Calculated properties

gallium diffusion along the Σ11 (113)[11̄0] symmetric tilt grain boundary in face-centered cubic rhodium; DFT-r2SCAN (remark: this method missed its lab check); diffusion barrier of the Ga_RhV_Rh pair along [11̄0]: 0.94 eV; diffusion barrier of the Ga_RhV_Rh pair along [332̄]: 1.67 eV; activation energy for migration of the Ga interstitial or interstitialcy along [11̄0]: 1.85 eV; activation energy for migration of the Ga interstitial or interstitialcy along [332̄]: 1.95 eV